Calculated properties

Al4Ga5Rb3 (space group I-4m2)
functional: HSE06 hybrid DFT
calculated electronic band gap: 0.3 eV

NaScRhH6 (space group F-43m)
functional: r2SCAN meta-GGA
calculated electronic band gap: 0.0 eV

Na3PaTe4 (space group Cmmm)
functional: HSE06 with spin-orbit coupling
calculated electronic band gap: 1.4 eV

CsK4LiSb2 (space group P63/mmc)
functional: DD-r²SCANH with spin-orbit coupling
calculated electronic band gap: 1.6 eV

Ge2Te3I4 (space group P-3m1)
functional: r²SCAN+D4
calculated electronic band gap: 0.9 eV

BiKRb2 (space group P6_3/mmc)
functional: HSE06 hybrid DFT
calculated electronic band gap: 0.4 eV

NbI2Cl3 (space group C222_1)
functional: HSE06 hybrid DFT
calculated electronic band gap: 1.8 eV

Mo2In3Li3O12 (space group R3)
functional: HSE06 hybrid DFT
calculated electronic band gap: 3.5 eV

GaAg2LaS4 (space group I222)
functional: HSE06 hybrid DFT
calculated electronic band gap: 1.2 eV

SrAl2P2 (space group R-3m)
functional: DFT (PBE)
calculated electronic band gap: 0.1 eV

K2HfB2O6 (space group P-3)
functional: HSE06 hybrid DFT
calculated electronic band gap: 5.9 eV

TlCaYSe3 (space group Imm2)
functional: HSE06 hybrid DFT
calculated electronic band gap: 1.6 eV

Nb3LiNa2O9 (space group P3c1)
functional: evGW0
calculated electronic band gap: 5.3 eV

LuCuSe2 (space group Pnma)
functional: HSE06 hybrid DFT
calculated electronic band gap: 2.2 eV

ordered PbI0.5BrCl0.5 (space group Pmc2_1)
functional: HSE06 hybrid DFT
calculated electronic band gap: 3.3 eV

TiPdCa2O6 (space group P2_1/c)
functional: HSE06 hybrid DFT
calculated electronic band gap: 1.8 eV

MnCsAs (space group P4/nmm)
functional: HSE06 hybrid DFT
calculated electronic band gap: 1.6 eV

NaIOF2 (space group Cmc2_1)
functional: DD-r²SCANH with spin-orbit coupling
calculated electronic band gap: 5.7 eV

Br (space group Cmcm)
functional: rev-vdW-DF2
calculated electronic band gap: 1.3 eV

Cd3AsBr3 (space group Pm)
functional: r²SCAN+rVV10
calculated electronic band gap: 1.3 eV

InCd5La3 (space group P-62m)
functional: DFT (PBEsol)
calculated electronic band gap: 0.0 eV

ZnPd2Li3Si2 (space group R3m)
functional: r2SCAN meta-GGA
calculated electronic band gap: 0.0 eV

CsSi4(SeH)3Se7 (space group P1)
functional: DD-r²SCANH with spin-orbit coupling
calculated electronic band gap: 4.4 eV

wolframite TaInO4
functional: DD-r²SCANH with spin-orbit coupling
calculated electronic band gap: 6.2 eV